Calculated properties

RPBE predicts that the In$_{2}$AsS(110) surface [P4/mmm, No. 123] has a RPBE E$_{ads}$(H$_{2}$O, molecular) of -0.14 eV.